Calculated properties

Pm-3m Rb3AuO(110) on P-1 HfZrO4(001) [baddeleyite (001)] was studied in r2SCAN+rVV10, where its work of interfacial separation equals 1.32 J/m^2, its shortest interfacial contact distance equals 1.87 Å and its interface dipole potential step ΔV equals -3.26 eV.